Computed values

Mo (Im-3m), Zr_{Mo}, 1 in 32 / DFT (r2SCAN) / density of states within about 0.4 eV of the Fermi energy: 0.592 states/eV per atom
Zr2SnWS6Se2 (Cm) / TASK / density of states within about 0.4 eV of the Fermi energy: 0.324 states/eV per atom